DFT results

| Crystal | Symmetry | Case | Functional | Result |
|---|---|---|---|---|
| (112̄0)-oriented rhombohedral CoAuSn₄ surface | R3̄m | 13.4 Å film | r²SCAN | mean nearest-neighbour distance 2.646 Å; slab thickness d between the centres of the outermost atoms 11.46 Å; minimum interatomic distance 2.508 Å |
| Ga3AlN4 | Cm | (010) surface, 4.7 Å film | r²SCAN | mean nearest-neighbour distance 1.853 Å; slab thickness d between the centres of the outermost atoms 3.264 Å; minimum interatomic distance 1.791 Å |
| (100)-oriented orthorhombic Rb₂PdSSe surface | Imm2 | 3.7 Å film | r²SCAN | mean nearest-neighbour distance 2.663 Å; slab thickness d between the centres of the outermost atoms 3.094 Å; minimum interatomic distance 2.173 Å |
| (112̄0)-oriented hexagonal LaSeF surface | P6₃/mmc | 4.2 Å film | r²SCAN | mean nearest-neighbour distance 2.542 Å; slab thickness d between the centres of the outermost atoms 2.696 Å; minimum interatomic distance 2.301 Å |
| (112̄0)-oriented rhombohedral Zr₂Nb₂CN₃ surface | R3m | 4.8 Å film | r²SCAN | mean nearest-neighbour distance 2.104 Å; slab thickness d between the centres of the outermost atoms 3.235 Å; minimum interatomic distance 1.944 Å |
| (110)-oriented orthorhombic Ag₄Cu surface | Pmmm | 4.5 Å film | r²SCAN | mean nearest-neighbour distance 2.731 Å; slab thickness d between the centres of the outermost atoms 2.449 Å; minimum interatomic distance 2.501 Å |
| (001)-oriented orthorhombic Pt₆Ni₅Zn surface | Immm | 17.2 Å film | GGA-PBEsol | mean nearest-neighbour distance 2.581 Å; slab thickness d between the centres of the outermost atoms 15.20 Å; minimum interatomic distance 2.529 Å |
| Sc6Sn2N | Fm-3m | (111) surface, 5.1 Å film | r²SCAN | mean nearest-neighbour distance 2.423 Å; slab thickness d between the centres of the outermost atoms 2.679 Å; minimum interatomic distance 2.207 Å |
| Ca3InGa | Cmcm | (001) surface, 7.9 Å film | r²SCAN | mean nearest-neighbour distance 3.191 Å; slab thickness d between the centres of the outermost atoms 5.431 Å; minimum interatomic distance 3.148 Å |
| (100)-oriented tetragonal Sc₄Bi₂O surface | I4/mmm | 6.4 Å film | GGA-PBEsol | mean nearest-neighbour distance 2.467 Å; slab thickness d between the centres of the outermost atoms 4.565 Å; minimum interatomic distance 2.119 Å |
| CaLa4Ag5 | P4/mmm | (110) surface, 5.2 Å film | r²SCAN | mean nearest-neighbour distance 3.044 Å; slab thickness d between the centres of the outermost atoms 2.899 Å; minimum interatomic distance 3.020 Å |
| (0001)-oriented hexagonal Ag₃Te surface | P6₃/mmc | 9.5 Å film | r²SCAN | mean nearest-neighbour distance 2.891 Å; slab thickness d between the centres of the outermost atoms 7.039 Å; minimum interatomic distance 2.832 Å |
| (101̄0)-oriented hexagonal Sc₂HfZn₆ surface | P6/mmm | 19.3 Å film | r²SCAN | mean nearest-neighbour distance 2.627 Å; slab thickness d between the centres of the outermost atoms 17.26 Å; minimum interatomic distance 2.456 Å |
| CaLaAsSe | R3m | (11-20) surface, 12.8 Å film | HSE | mean nearest-neighbour distance 2.919 Å; slab thickness d between the centres of the outermost atoms 10.93 Å; minimum interatomic distance 2.864 Å |
| (0001)-oriented hexagonal Cu₃In surface | P6₃/mmc | 6.4 Å film | r²SCAN | mean nearest-neighbour distance 2.610 Å; slab thickness d between the centres of the outermost atoms 4.791 Å; minimum interatomic distance 2.574 Å |
| (100)-oriented monoclinic CaNi₃Sb₂ surface | C2/m | 14.2 Å film | r²SCAN | mean nearest-neighbour distance 2.526 Å; slab thickness d between the centres of the outermost atoms 13.27 Å; minimum interatomic distance 2.345 Å |
| (010)-oriented monoclinic ordered In₁.₅Ga₀.₅NAs surface | Cm | 5.7 Å film | r²SCAN | mean nearest-neighbour distance 2.156 Å; slab thickness d between the centres of the outermost atoms 4.859 Å; minimum interatomic distance 1.844 Å |
| (001)-oriented monoclinic RuBiO₄ surface | P2₁/c | 7.3 Å film | GGA-PBEsol | mean nearest-neighbour distance 1.943 Å; slab thickness d between the centres of the outermost atoms 6.535 Å; minimum interatomic distance 1.807 Å |
| (110)-oriented tetragonal Sc₅Ag₄Zn surface | P4/mmm | 4.8 Å film | r²SCAN | mean nearest-neighbour distance 2.782 Å; slab thickness d between the centres of the outermost atoms 2.428 Å; minimum interatomic distance 2.768 Å |
| NiSeS | R-3m | sheet, 1 layer | r2SCAN+D3(BJ) | mean nearest-neighbour distance 2.316 Å; vertical distance between the top and bottom atoms 7.124 Å; lattice constant a 3.451 Å |
| InGa2AsSb2 | Imm2 | (010) surface, 12.9 Å film | HSE | mean nearest-neighbour distance 2.555 Å; slab thickness d between the centres of the outermost atoms 11.48 Å; minimum interatomic distance 2.440 Å |
| YPt2In | - | (010) film, about 9 Å thick (on the ordered crystal's own axes), with Cd for the outermost In | GGA-PBEsol | mean nearest-neighbour distance 2.771 Å; vertical distance between the top and bottom atoms 6.790 Å; nearest-neighbor distance between a substituted site and the rest of the film 2.758 Å |
| (101̄0)-oriented rhombohedral ScZr₃Ru₄ surface | R3̄m | 6.6 Å film | r²SCAN | mean nearest-neighbour distance 2.647 Å; slab thickness d between the centres of the outermost atoms 5.350 Å; minimum interatomic distance 2.577 Å |
| (110)-oriented tetragonal Ag₂SiAs₂ surface | I4̄2d | 9.6 Å film | HSE | mean nearest-neighbour distance 2.444 Å; slab thickness d between the centres of the outermost atoms 8.957 Å; minimum interatomic distance 2.287 Å |
| (001)-oriented orthorhombic LaZn₂In surface | Pmma | 7.7 Å film | r²SCAN | mean nearest-neighbour distance 2.812 Å; slab thickness d between the centres of the outermost atoms 5.227 Å; minimum interatomic distance 2.622 Å |
| Cu2Al | P-3m1 | (10-10) surface, 14.2 Å film | r²SCAN | mean nearest-neighbour distance 2.486 Å; slab thickness d between the centres of the outermost atoms 12.36 Å; minimum interatomic distance 2.450 Å |
| (100)-oriented triclinic Sc₃AuO₆ surface | P1̄ | 12.7 Å film | HSE | mean nearest-neighbour distance 1.996 Å; slab thickness d between the centres of the outermost atoms 12.27 Å; minimum interatomic distance 1.893 Å |
| (112̄0)-oriented trigonal Cd₂HgSe₂Te surface | P3m1 | 4.4 Å film | r²SCAN | mean nearest-neighbour distance 2.616 Å; slab thickness d between the centres of the outermost atoms 3.079 Å; minimum interatomic distance 2.577 Å |
| (100)-oriented orthorhombic Pb₄SnSe₅ surface | Immm | 6.4 Å film | r²SCAN | mean nearest-neighbour distance 2.889 Å; slab thickness d between the centres of the outermost atoms 4.306 Å; minimum interatomic distance 2.718 Å |
| monoclinic SbSeO | C2 | nanosheet, 2 layers | rVV10 | mean nearest-neighbour distance 2.159 Å; vertical distance between the top and bottom atoms 6.288 Å; average interlayer spacing 4.376 Å |
| (100)-oriented tetragonal VSiSb surface | P4/nmm | 3.5 Å film | r²SCAN | mean nearest-neighbour distance 2.553 Å; slab thickness d between the centres of the outermost atoms 1.908 Å; minimum interatomic distance 2.425 Å |
| (010)-oriented orthorhombic ordered In₀.₈Ga₀.₂P₀.₈As₀.₂ surface | Imm2 | 4.1 Å film | GGA-PBEsol | mean nearest-neighbour distance 2.445 Å; slab thickness d between the centres of the outermost atoms 3.430 Å; minimum interatomic distance 2.287 Å |